Calculated properties

Compound  Space group  System  Method  Remark  E − E(P3m1 order, 50% unlike pairs) [meV/atom]
LiNaSe2  No. 194  -  DFT (PBEsol)  -  -6.700
Pd2Te2SeS  P3m1  P3m1 order with 25% unlike pairs  PET-OMat-S (machine-learned potential)  doubtful: it includes the strain energy of another functional's geometry  28.82